Calculated properties

crystal & symmetry & functional & result \\
\hline
Cs2(HTe)(SeH) & Pm & r2SCAN+rVV10 & average net Bader charge per Cs atom 0.79 e; average net Bader charge per H atom -0.21 e; average net Bader charge per Te atom -0.51 e; average net Bader charge per Se atom -0.66 e \\
Sr2P2TeO9 & No. 2 & r²SCAN & average net Bader charge per Sr atom 1.71 e; average net Bader charge per P atom 3.86 e; average net Bader charge per Te atom 2.49 e; average net Bader charge per O atom -1.51 e \\
Cs2SnBr2F4 & No. 139 & r2SCAN+rVV10 & average net Bader charge per Cs atom 0.90 e; average net Bader charge per Sn atom 2.50 e; average net Bader charge per Br atom -0.58 e; average net Bader charge per F atom -0.78 e \\
MgAu4Bi5 & No. 12 & r2SCAN+rVV10 & average net Bader charge per Mg atom 1.62 e; average net Bader charge per Au atom -0.87 e; average net Bader charge per Bi atom 0.37 e \\